Computed values

With LDA, we obtain for Sc6ZnHg2Al3 in Cmmm (remark: doubtful: it includes the strain energy of another functional's geometry) a mixing energy relative to Sc$_{2}$ZnAl and Sc$_{2}$HgAl in the P4/mmm structure of 4.776 meV per atom.